DFT results

BaPt4Zn6 [P-6m2] / DFT-r2SCAN / σ_abs/V for a small spherical nanoparticle in water at λ = 400–700 nm: 18 μm²/μm³ / σ_abs/V for a small spherical nanoparticle in water at λ = 700–1350 nm: 3.3 μm²/μm³